DFT results

Calculations on a shorted metal-ferroelectric-metal structure of Pca2_1 Hf<sub>0.5</sub>Zr<sub>0.5</sub>O<sub>2</sub>(111) with Ru(0001) as top and bottom electrodes (6 cation planes thick, ordered alloy, hcp Ru strained to fit the film, abrupt single-domain model, polarization counted from cubic fluorite, with 1/2 O added and 1/2 H added for each outermost cation at its top interface, polarized away from the top interface, at the interface that the polarization points toward) with r2SCAN+rVV10 (remark: not checked against measurements) yield an areal density of contacts from the film's Hf to the electrode's Ru of 13.3 per nm², a shortest length of contacts from the film's Hf to the electrode's Ru of 3.01 Å and a mean length of contacts from the film's Hf to the electrode's Ru of 3.31 Å.